Simulation summary

- In2GaAs3 [No. 8]: r²SCAN lattice constant a 7.305 Å, lattice constant b 12.64 Å, lattice constant c 4.209 Å
- rock salt tin selenide [No. 225], (110) facet, film thickness 19.2 Å: PET-OMat-S (machine-learned potential) surface energy 0.27 J/m2
- MoW2N3 [No. 155], Ta on the W site, 25% Ta substitution: AM05 density of states within about 0.4 eV of the Fermi level 0.501 states/eV per atom
- La2GaAlO6 [No. 148], Ba on the La site, site fraction 1/6: PBE lattice constant a 5.530 Å, lattice constant c 13.41 Å, mean distance from the doped site to its 3 nearest neighbours 2.663 Å, change in volume per atom 1.512 %
- La3Si2 [No. 127]: PBEsol lattice constant a 7.828 Å, lattice constant c 4.367 Å; vs observed: a = 7.87, c = 4.5 Å
- Ca4Sb2Se [No. 187]: MACE-MPA-0 (machine-learned potential) volume 35.1 Å³/atom
- TiNiSi-type MnCoSi, (010) facet, film thickness 7.2 Å: PBEsol work function 4.78 eV
- MgCdZn2O4 [No. 156]: PBE (remark: doubtful) mean electronic relative permittivity 5.497, long-wavelength refractive index (mean over directions) 2.345
- Ga2Al2SbAs3 [No. 160], (11-20) facet, film thickness 4.1 Å: r²SCAN (remark: doubtful: it includes the strain energy of another functional's geometry) surface energy 0.55 J/m2
- rutile vanadium dioxide, (100) facet, film thickness 9.1 Å: r²SCAN density of states within about 0.2 eV of the Fermi level 0.323 states/eV per atom, spin polarisation near the Fermi level 100 %, largest spin moment on one atom 1.414 μB
- In2AlAs2Sb [No. 156], (11-20) facet, film thickness 4.3 Å: MACE-MPA-0 (machine-learned potential) surface energy 0.41 J/m2
- SnGeSiN4 [No. 11], neutral Ge antisite on the Si site, cell size N_atoms = 28: PBE mean outward shift of the defect site's first shell of neighbours 0.086 Å, largest shift of a host atom 0.159 Å
- rock-salt CsCl [Fm-3m]: vdW-DF-C09 computed smallest direct gap 5.089 eV; vs observed: CsCl (CsCl type, Pm-3m): band gap 8.3 eV (mostly low-temperature values)
- MnFe2 [Fmmm], (001) surface, 18.1 Å film: PBE mean distance to the nearest neighbour 2.423 Å, distance between the film's outermost nuclei 16.00 Å, shortest distance between two atoms 2.408 Å
- rock-salt ScN [Fm-3m]: PBE formation energy -2.00 eV/atom; vs observed: formation enthalpy -284.5 kJ/mol (single crystal, 298 K)
- FeCoB2 [Pmn21], (100) surface, 4.5 Å film: PET-OMat-S (machine-learned potential) surface energy 3.00 J/m2
- TiTaSi4 [No. 38], neutral Ti vacancy, 30-site supercell, all Δμ = 0 relative to the elemental phases: PBE (remark: doubtful: it includes the strain energy of another functional's geometry) formation energy 1.80 eV
- Cs2FCl [No. 127]: SevenNet-l3i5 (machine-learned potential) formation energy -2.25 eV/atom
- Zn2SeTe [P2]: MACE-MPA-0 (machine-learned potential) volume 24.0 Å³/atom
- RuCo2Ni2 [R-3m]: AM05 (remark: doubtful: it includes the strain energy of another functional's geometry) formation energy 0.13 eV/atom
- WSSe [No. 160], isolated sheet, 2-layer stack: PBE+D3(BJ) (remark: doubtful) ionization energy 4.23 eV
- Bi2Sb2Te5Se [No. 8]: PBE (remark: doubtful) hole mass (harmonic mean over directions) 0.312 m_e
- YInN2 [No. 123], (110) facet, film thickness 11.9 Å: PBE density of states within about 0.2 eV of the Fermi level 0.043 states/eV per atom
- Ga3Ge2 [R-3m], neutral Ge-on-Ga antisite (next to 9 Ga and 3 Ge), 35-atom cell, Ga-rich: PBEsol (remark: doubtful: it includes the strain energy of another functional's geometry) formation energy -0.11 eV
- Ti3Pt [Pm-3n], neutral Pt-on-Ti antisite, 32-atom cell: PBE density of states within about 0.4 eV of the Fermi level 1.093 states/eV per atom
- Al4Sb3As [No. 215], Te on the Sb site, site fraction 1/12: PBEsol substitution energy 0.39 eV
- tr3-calcium disilicide, (10-11) facet, film thickness 6.5 Å: r²SCAN (remark: doubtful: it includes the strain energy of another functional's geometry) surface energy 1.01 J/m2
- rock salt cesium fluoride [No. 225], (110) facet, film thickness 10.5 Å: HSE06@PBE ionization energy 6.81 eV
- Al2SSe [No. 187]: PBE+D3(BJ) volume 23.0 Å³/atom
- Zn3SiSe [No. 156], isolated sheet, layer count 1: LDA (remark: doubtful) work function 4.73 eV
- Bi2Sb2S3Te3 [No. 8], neutral S vacancy (site 1 of 3), cell size N_atoms = 30: r2SCAN+D3(BJ) mean outward shift of the defect site's first shell of neighbours -0.098 Å, largest shift of a host atom 0.225 Å
- perovskite magnesium metagermanate, (001) facet, film thickness 9.9 Å: LDA ionization energy 6.98 eV